Computed values

Q: What does r²SCAN+rVV10 give for the BN/In$_{2}$Te$_{3}$ heterobilayer with polar α-In$_{2}$Se$_{3}$-type In$_{2}$Te$_{3}$ (√3×√3 on 1×1 cells, rotated by 30°, the polar layer strained to fit, the polar layer's dipole away from BN, which lies on its sixfold side) (remark: not checked against measurements)?
A: The CBM of BN relative to the CBM of the polar layer is 3.957 eV and the conduction band edge E$_{c}$ of BN with respect to the vacuum level beneath the polar layer is 0.160 eV.

Q: What does ωB97X-D3(BJ) give for gaseous Ca(OH) (name: hydroxocalcium)?
A: The Hirshfeld charge of the calcium atom is 0.42 e, the Hirshfeld charge of the hydroxo ligand is -0.42 e, the spin population (Hirshfeld) of the calcium atom is 0.99 and the OH ligand Hirshfeld spin population is 0.01.

Task: estimate the harmonic transition-state theory on r²SCAN+rVV10//rev-vdW-DF2 result for the decomposition of surface-bound CHCHC(CC)CHCHCC to surface-bound CCHC(CC)CHCHCC and hydrogen adatom on Ru(0001) (remark: the same calculation in rev-vdW-DF2 missed its lab check on barriers).
Answer: log10 k$_{f}$(200 °C) in s⁻¹ 8.8, log10 k$_{f}$(300 °C) in s⁻¹ 9.6, log10 k$_{f}$(400 °C) in s⁻¹ 10.2 and log10 k$_{b}$ (s⁻¹ per site, unit coverages) at 300 °C 5.6

Q: What does r2SCAN give for an O atom (bonded to 2 In, 1 Ga and 1 Zn; 3.86 Å from the defect) at an O vacancy holding two H (charge +2; as one H on metal and a hydroxyl; the missing O was bonded to 2 In, 1 Ga and 1 Zn; nearest metals In at 2.0 Å, Zn at 2.1 Å, Ga at 2.3 Å, In at 2.8 Å and Zn at 3.2 Å) in amorphous InGaZnO$_{4}$ (remark: such values missed their lab check; a learned potential made the glass)?
A: The ¹⁷O NMR quadrupolar coupling parameter C_Q is -2.47 MHz and the EFG tensor asymmetry is 0.50.

Q: What does r²SCAN ΔSCF on r²SCAN+rVV10 geometries give for an F atom (bonded to Al of the surface) of reacted HF (split into F (on Al) and H (on O)) on bare α-Al$_{2}$O$_{3}$ (0001) substrate (coverage 0.73 per nm²) (remark: not checked against measurements; other products may be lower)?
A: The F 1s BE shift (reference: F attached to H in HF vapor) is -4.74 eV, the ΔBE_initial(F 1s) vs. F bonded to H in HF(g) is -2.45 eV and the final-state component ΔE$_{final}$ of the F 1s shift from F bonded to H in HF gas is -2.29 eV.

Q: What does scalar-relativistic ωB97M-V give for a free pair of neutral titanium and germanium atoms (lowest electronic state found, head-on collision, by centre-of-mass energy) (remark: not checked against measurements)?
A: The turning-point distance for a collision energy of 1000 eV is 0.530 Å and the turning-point distance for a collision energy of 3000 eV is 0.369 Å.

Task: estimate the r²SCAN+rVV10//rev-vdW-DF2 result for the reaction 3 Al(CH3CH(CH2)CH3)3(g) + Ir(CH2CHCH2)(CO)3(g) → IrAl3(s) + 9 CH3C(CH2)CH3(g) + 3/2 C2H2(g) + 3 CO(g) + 11/2 H2(g) (remark: this method missed its lab check, putting depositions too far uphill).
Answer: electronic energy of reaction 9.80 eV, reaction free energy ΔG(T = 200 °C, p$_{i}$ = 1 bar for each gas) -2.29 eV, reaction free energy ΔG(T = 300 °C, p$_{i}$ = 1 bar for each gas) -4.44 eV and reaction free energy ΔG(T = 400 °C, p$_{i}$ = 1 bar for each gas) -6.59 eV

Task: estimate the r²SCAN+rVV10 result for the removal of one surface atom as TiCl3(g) on rearranged form of bare C54-TiSi2(001), after adsorbing 11.5 Cl per nm² (1.57 nm² cell) (remark: not checked against measurements; a rebuilt layer, which a real surface needn't reach; an upper bound).
Answer: energy required for removal at the least strongly held site found, any ligands being taken from the surface 2.04 eV

Q: What does rev-vdW-DF2 give for an ordered monolayer of the sulfonic acid C8H18O3S (R-SO3H → RSO3* + H*, R = octyl, H* on a surface anion) on clean monoclinic ZrO$_{2}$(-111) (4.51 molecules per nm², 2 per cell) (remark: this kind of calculation missed its lab check; such changes were mostly too negative)?
A: The work function shift ΔΦ on coating (vacuum-level step, excluding band bending) is -0.48 eV.

Q: What does r2SCAN give for Rh$_{3}$Nb (space group P6$_{3}$/mmc, no. 194) (remark: not checked against measurements)?
A: The Fermi surface area (both spin channels included) is 33.2 Å⁻², the average carrier speed at the Fermi level is 5.50 ×10⁵ m/s and the DOS at E$_{F}$ is 0.588 states/(eV atom).

Q: What does DLPNO-CCSD(T)/CBS//B3LYP-D4 plus ωB97M-V/SMD solvation give for the reaction of HF with WO$_{2}$(OH)–OWO$_{2}$OH (model compound for WO$_{3}$) that cleaves the W–O linkage in aqueous solution (3 further explicit waters, etchant at 1 mol/L, a path on which the metal first binds the new group) (remark: this method missed its lab check; the metal has fewer neighbors than in many solids, so may react far more easily than its film; the metal may hold too few waters; ωB97M-V's barriers on metals are below measured ones; forms with a further bridge, which can be much lower, were left out)?
A: The maximum Gibbs energy rise from the reactants or any minimum to a later transition state at 25 °C is 59.3 kJ/mol and the log10 of the reaction rate per bond in 1/s from the Eyring equation at 25 °C with 1 M etchant is 2.4.

Q: What does RPBE on rescaled rev-vdW-DF2 geometries give for Sn substituting for one Si atom at a depth of 1.9 Å in Si-terminated TaSi$_{2}$(10-12) (remark: the same calculation in rev-vdW-DF2 missed its lab check on pure metals)?
A: The formation energy of substitutional Sn on the Si site (relative to bulk solid α-Sn and Si) is 1.90 eV and the segregation energy relative to the equivalent site 4.2 Å below the surface (negative if this site is favored) is 0.08 eV.